Crystal	Space group	System	Functional	Remark	Smallest-magnitude principal value of the ⁶⁷Zn hyperfine tensor [MHz]	Middle ⁶⁷Zn A-tensor principal value (ordered by magnitude) [MHz]	Zinc-67 hyperfine interaction along the principal axis of strongest coupling [MHz]
wurtzite zinc oxide	P6_3mc	Li_Zn–N_O complex, charge -1, spin 1/2, about C3v symmetry, nucleus: Zn with 4 O at 1.97 to 2.00 Å, 2.99 Å from the atom with the most spin	hybrid DFT (HSE06)	the isotropic part lacks core polarization	-3.88	-4.80	-4.80
alpha-Al2O3	R-3c	Zn on Al's site next to Zr on Al's site, charge +1, spin 1/2, about C1 symmetry, nucleus: Zn with 5 O at 1.88 to 2.23 Å, part of the defect, 2.41 Å from the atom with the most spin	hybrid DFT (HSE06)	the isotropic part lacks core polarization	-11.3	-19.4	-22.2
rutile GeO2	P42/mnm	Zn on Ge's site, charge +1, spin 3/2, about C2h symmetry, nucleus: Zn with 6 O at 1.95 to 2.06 Å, part of the defect, 2.06 Å from the atom with the most spin	hybrid DFT (HSE06)	the isotropic part lacks core polarization	-18.0	-23.5	-43.0